Simulation summary

At the PBEsol level, trigonal NiAuSn₂ (P3̄m1, #164) shows a DOS near E_F (about ±0.2 eV) of 0.441 states/eV per atom, a ⟨v_F⟩ of 7.489 10⁵ m/s, a direction-averaged Drude plasma frequency of 6.374 eV, an ω_p (basal plane) of 6.974 eV, a bare c-axis plasma frequency ω_p,c of 4.960 eV and a direction-averaged ρλ of 10.29 10⁻¹⁶ Ω m².

At the r2SCAN level, OsGaIn (I4mm) shows a lowest zone-centre optic mode frequency (negative when imaginary) of 120.2 1/cm.